Simulation summary

Task: estimate the rev-vdW-DF2 result for AuCaBi (F-43m).
Answer: formation energy from the elements -0.73 eV per atom

Task: estimate the vdW-DF2 result for Ca<sub>3</sub>ZnN<sub>2</sub>O (P4/mmm, no. 123).
Answer: formation energy from the elements -1.80 eV per atom

Q: What does r2SCAN give for LuInGa<sub>2</sub>N<sub>4</sub> (P3m1, no. 156)?
A: The formation energy from the elements is -0.69 eV per atom.

Task: estimate the r2SCAN result for CsKAuP (P2<sub>1</sub>/m, no. 11).
Answer: CBM effective mass 0.37 m₀

Q: What does r2SCAN+D3(BJ) give for Hf<sub>2</sub>TiO<sub>6</sub> (P-3m1, no. 164)?
A: The frequency of the lowest Γ-point optical mode (negative values denote imaginary frequencies) is -222.5 cm-1.

Task: estimate the PBEsol result for MgAg<sub>2</sub>SiS<sub>4</sub> (I-42m, no. 121) (at p = 2 GPa).
Answer: volume per atom 20.5 Å^3/atom

Task: estimate the r2SCAN result for ScAgSe<sub>2</sub> (P-42<sub>1</sub>m, no. 113).
Answer: frequency of the lowest Γ-point optical mode (negative values denote imaginary frequencies) 39.33 cm-1, mean phonon thermal conductivity κ<sub>ph</sub> at a temperature of 300 K 1.441 W m-1 K-1, lattice thermal conductivity perpendicular to the c axis at 300 K 1.329 W m-1 K-1, lattice thermal conductivity parallel to c (300 K) 1.663 W m-1 K-1 and isotopically pure lattice thermal conductivity κ<sub>pure</sub> at 300 K, averaged over x, y and z 1.445 W m-1 K-1

Q: What does MACE-MPA-0 (machine-learned potential) give for Sr<sub>2</sub>IrRhN<sub>2</sub> (Pmmm, no. 47)?
A: The frequency of the lowest Γ-point optical mode (negative values denote imaginary frequencies) is 46.63 cm-1.

Q: What does vdW-DF3-opt2 give for Y2Pd4AlGa3 (Amm2)?
A: The theoretical E<sub>gap</sub> is 0.00 eV.

Q: What does PBEsol give for BaCa<sub>3</sub>Zn<sub>4</sub>Ge<sub>4</sub> (C2/m, no. 12) (-0.8% axial strain in the [001] direction)?
A: The frequency of the lowest Γ-point optical mode (negative values denote imaginary frequencies) is 52.83 cm-1.

Q: What does PBEsol give for Ta2Nb2MoP5 (P-6m2)?
A: The volume per atom is 15.2 Å^3/atom.

Q: What does PBEsol give for MgZn4Te5 (I-4)?
A: The theoretical E<sub>gap</sub> is 1.44 eV.

Q: What does PBEsol give for Nb<sub>4</sub>CuGa (I422, no. 97) (remark: without LO-TO splitting)?
A: The highest phonon wavenumber at q = 0 (without LO–TO splitting) is 289 cm-1.

Q: What does SevenNet-l3i5 (machine-learned potential) give for Ga<sub>4</sub>AlP<sub>2</sub>As<sub>3</sub> (R3m, no. 160) (-3% (0001) biaxial strain) (remark: without LO-TO splitting)?
A: The highest phonon wavenumber at q = 0 (without LO–TO splitting) is 418 cm-1.

Task: estimate the SCAN result for In<sub>4</sub>Bi<sub>3</sub>Sb (P-43m, no. 215) (remark: doubtful: it includes the strain energy of another functional's geometry).
Answer: alloy formation enthalpy from the F-43m parent compounds InSb and InBi 2.898 meV atom⁻¹

Task: estimate the HISS result for Cu<sub>2</sub>InAlSe<sub>2</sub>S<sub>2</sub> (P1, no. 1).
Answer: bulk elastic modulus 71 GPa

Q: What does TPSS give for Ti<sub>2</sub>TaPb (P4/mmm, no. 123)?
A: The volume per atom is 18.6 Å^3/atom.

Q: What does r2SCAN+rVV10 give for MgZn<sub>4</sub>Se<sub>3</sub>Te<sub>2</sub> (R3m, no. 160) (-2% (0001) biaxial strain)?
A: The total energy per atom referenced to zero strain is 7.202 meV atom⁻¹ and the average in-plane stress (tensile positive) is -2.330 GPa.

Task: estimate the r2SCAN result for Sb<sub>2</sub>ScAlO<sub>6</sub> (R3m, no. 160).
Answer: frequency of the lowest Γ-point optical mode (negative values denote imaginary frequencies) 71.76 cm-1, mean high-frequency relative permittivity 4.524, n<sub>∞</sub> (orientational average) 2.127 and signed birefringence (n<sub>ε</sub> − n<sub>ω</sub>) -0.097

Task: estimate the r2SCAN result for CsAgBr<sub>2</sub> (P4/nmm, no. 129).
Answer: static relative permittivity 8.0

Q: What does HISS give for Li<sub>2</sub>AlInSe<sub>4</sub> (I-4, no. 82)?
A: The CBM effective mass is 0.28 m₀.

Q: What does r2SCAN give for VFe<sub>2</sub>Cu (I-4m2, no. 119) (remark: doubtful)?
A: The formation energy from the elements is 0.05 eV per atom.

Q: What does AFQMC give for TlAlPAs (P-4m2)?
A: The cohesive energy of the solid is 3.326 eV per atom.

Q: What does r2SCAN+rVV10 give for HfSiO4 (I41/amd) (+1.5% uniaxial strain along [001])?
A: The theoretical E<sub>gap</sub> is 6.00 eV.
In the lab, unstrained HfSiO4 (amorphous) shows a band gap of 6.0 eV.

Task: estimate the HSE06 result for SrScAu<sub>2</sub>Ga<sub>2</sub> (P-3m1, no. 164).
Answer: formation energy from the elements -0.78 eV per atom

Q: What does r2SCAN+D3(BJ) give for P<sub>8</sub>SeS<sub>3</sub> (Cm, no. 8)?
A: The mean bond length at the Se site for 2-fold coordination is 2.313 Å and the mean bond length at the S site for 2-fold coordination is 2.172 Å.

Q: What does r2SCAN give for TiVCo2P2 (P-4m2)?
A: The volume per atom is 13.0 Å^3/atom.

Task: estimate the Stillinger-Weber (force field) result for Cd<sub>3</sub>Zn<sub>2</sub>Se<sub>2</sub>Te<sub>3</sub> (R3m, no. 160).
Answer: bulk elastic modulus 51 GPa

Q: What does PBEsol+D3(BJ) give for Sr2AgAuO4 (C2/m) (+1% biaxial strain in the (100) plane)?
A: The total energy per atom referenced to zero strain is 1.027 meV atom⁻¹ and the average in-plane stress (tensile positive) is 1.333 GPa.

Q: What does HSE06 give for Al<sub>2</sub>Sn<sub>2</sub>Se<sub>3</sub>S (Fmm2, no. 42) (-4.5% axial strain in the [010] direction)?
A: The N(E) within ~0.2 eV of E<sub>F</sub> is 0.208 states/eV per atom, the total energy per atom referenced to zero strain is 4.946 meV atom⁻¹ and the axial stress under uniaxial loading (tensile positive) is -1.622 GPa.

Q: What does SevenNet-l3i5 (machine-learned potential) give for MgNbCu<sub>4</sub> (F-43m, no. 216) (remark: without LO-TO splitting)?
A: The highest phonon wavenumber at q = 0 (without LO–TO splitting) is 345 cm-1.

Task: estimate the r2SCAN+D3(BJ) result for La2Ga2O2Se3S (Pmc21).
Answer: formation energy from the elements -2.10 eV per atom